Computed values

According to r2SCAN, substitutional Mo on the Al sublattice at the L12 Al$_{3}$Sc Σ11[1-10](113) STGB (substituting for Al 3.8 Å from the boundary plane, one solute atom per 1.11 nm²) (remark: not checked against measurements) has an impurity segregation energy with respect to a substitutional lattice site in bulk Al$_{3}$Sc (negative if bound) of 0.05 eV.
At the r2SCAN level, the Cu_Sc substitutional defect at the Al$_{3}$Sc(111)/Ti(0001) coincidence-lattice interface (one solute atom per 0.87 nm², matched at 1:4 surface cells, rotated by 0°, Ti strained by -1.6% and -1.6%) (remark: not checked against measurements; an idealized interface, with no sites tried inside the Ti) shows a segregation energy at the most stable site, relative to a substitutional site in bulk Al$_{3}$Sc (negative = favorable segregation) of -1.23 eV.